{"compound": "midway stacking between AbBcBbA BcCaCcB and AbBcBbA CaAbAaC of a parallel WSi2N4 bilayer", "system": "at 1 GPa vertical pressure, sites listed from the bottom up, capitals for anions", "method": "rev-vdW-DF2", "remark": "not checked against measurements", "energy (enthalpy) relative to AbBcBbA BcCaCcB stacking [meV per unit cell]": 15.29, "interlayer distance between facing atomic planes [Å]": 2.982}